Calculated properties

1. gaseous HfCl4(NH3), name: amminetetrachlorohafnium: ωB97M-V//ωB97X-D3(BJ) change in cation energy upon geometry optimization from the neutral structure -1.09 eV, change in anion energy upon geometry optimization from the neutral structure -0.53 eV
2. outward O diffusion at Rh(100), adsorbate density 10.4 O nm⁻² (6/cell), subsurface-to-surface path of the weakest-bound atom between its lowest-energy sites, initial depth up to 2.15 Å, remaining adsorbates on the surface: RPBE on rescaled rev-vdW-DF2 geometries (remark: not checked against measurements; the layer reconstructs the surface, and other reconstructions may be lower) energy barrier for the entire pathway, neglecting zero-point vibrational energy 0.17 eV
3. a Ga dangling bond (backed by two As and one O) with added Cl near the interface of Al2O3 on Ga-terminated GaAs(001), 0.5 Å into the GaAs from interface 2, the lower cation-terminated (001) face of GaAs against Al2O3: HISS (remark: one site in one model; shallow levels aren't counted; a lower structure may be missing) stable charge from the valence band maximum to the conduction band minimum of GaAs 0.00 e
4. anatase polymorph of TiO$_2$ doped substitutionally with 1 N (for O) and interstitially with 1 H per 16 formula units, minimum-energy configuration among those sampled, fully optimized, Pm symmetry, axes as in undistorted anatase, ordered a ≤ b: r2SCAN+rVV10 (remark: this method missed its lab check) wavenumber of the soft transverse optical phonon polarised along a 242 cm-1, soft-mode frequency ω$_s$ in the b direction 245 cm-1, wavenumber of the soft transverse optical phonon polarised along c 337 cm-1, soft-mode fraction of the ionic dielectric constant along a 0.16, soft-mode fraction of the ionic dielectric tensor component ε$_{ion}$,bb 0.64, relative contribution of the soft mode to the lattice dielectric constant along c 0.89
5. interstitial C at the asymmetric 35.4° grain boundary (1 -4 1)/(-11 -4 5) (Σ27) in bcc Mo, site ranked 43 of 67 from the most stable by a learned potential, 0.79 solute atoms per nm²: PBEsol + Landauer transport (remark: the same calculation in r2SCAN missed its lab check on pure metals' clean boundaries) RA_doped − RA_clean 0.093 fΩ m², Sharvin-corrected specific resistance 1.00 fΩ m², average electron reflection coefficient, incident from the (1 $\bar{4}$ 1) grain 56.1 %, average electron reflection coefficient, incident from the ($\bar{1}$1 $\bar{4}$ 5) grain 55.5 %, area-normalized Landauer conductance 0.5569 ×10¹⁵ S/m²
6. bixbyite In2O3 [Ia-3], Ga migration by the vacancy mechanism, path: the lowest for long-range travel, on In's site, paired with a vacancy of In, charge -3: DFT-r2SCAN (remark: not checked against measurements) migration barrier 1.90 eV
7. low-density a-InGaZnO$_4$ (ρ = 4.75 g/cm³), O atom (bonded to 1 In, 1 Ga and 2 Zn; 2.68 Å from the defect) at an O vacancy holding one H (charge +1; as H on metal; the missing O was bonded to 1 In, 1 Ga and 2 Zn; nearest metals Zn at 1.7 Å, Zn at 1.9 Å, Ga at 2.2 Å, In at 2.5 Å and Zn at 3.1 Å): HSE06 on r2SCAN geometries (remark: such values missed their lab check; a learned potential made the glass) ¹⁷O NMR quadrupolar coupling parameter C_Q 2.68 MHz
8. adsorbate-free (111) surface of CoSi$_2$ with Si/Co/Si as its top three atomic layers, C atom (bonded to O and W, and to 2 Si and Co of the surface) of intact adsorbed W(CO)6, θ = 0.91 nm⁻²: r2SCAN+rVV10 (remark: partly dissociated, with a bond stretched by over 18%; at best metastable, as a reacted form is lower) interatomic distance between bonded C and O atoms 1.39 angstrom, interatomic distance between bonded C and W atoms 2.52 angstrom, shortest C(adsorbate)–Si(surface) bond length 1.97 angstrom, largest C(adsorbate)–Si(surface) bond distance 2.17 angstrom, distance from adsorbate C to the bonded surface Co atom 2.01 angstrom, vertical distance above the highest heavy atom of the adsorbate-free surface 0.8 angstrom
9. hydroxylated low-quartz SiO$_2$(0001) with 9.7 geminal Si-OH per nm², etch step (*O)2SiF2 + HF(g) → (*O)SiF3 + *OH (HF breaking the Si-O back bond, with a neighbouring group of the surface as the proton's relay), cell area 1.44 nm²: r2SCAN+rVV10 (remark: this method missed its lab check on barriers; a higher saddle may lie on the way; the saddle covers only a later part of the step; the saddle covers only part of the step) activation barrier in the reverse direction 0.53 eV
10. clean Si(001)-2x1, one Ga in the nearest non-bonded like site of the top layer, reaction BH3(g) → BH2* + H* (dissociative adsorption) at the two atoms of one dimer (bare Si and bare Si), surface supercell of 2.36 nm²: rev-vdW-DF2//r2SCAN+rVV10 (remark: not checked against measurements) pre-reaction adsorption energy, negative when bound -1.95 eV, reaction energy relative to the separated reactants -1.92 eV
11. freestanding (0001)-oriented film of wurtzite AlN (P63mc, 6 cation layers thick), 2×2 periodicity, ion pairs adsorbed at 2 per 33 Å², OH⁻ on the positive side and H⁺ on the negative side: r2SCAN+rVV10 (remark: not checked against measurements) average M–N_4c bond length on the positive polar face 1.93 angstrom, mean net Bader charge of N coordinated to 4 metal atoms at the positive polar face -2.40 e, mean metal–NH$_2$ distance for NH$_2$ bonded to 2 metal atoms at the positive polar face 2.05 angstrom, mean atoms-in-molecules (AIM) charge of NH$_2$ shared by 2 cations on the positively poled face -0.85 e, average M–O_3c bond length on the positive polar face 1.92 angstrom, mean net Bader charge of O coordinated to 3 metal atoms at the positive polar face -1.68 e
12. aqueous half-reaction [Sn(OH)2(H2O)4]²⁺ + 2 H⁺ + 2 e⁻ ⇌ [Sn(H2O)5]²⁺ + H2O: PBE0-D3(BJ)/SMD//B3LYP-D4 with no outer waters (remark: the same calculation in ωB97M-V/SMD missed its lab check; the method's mean absolute error on like measurements is 0.38 V) standard potential E° vs. SHE 0.58 V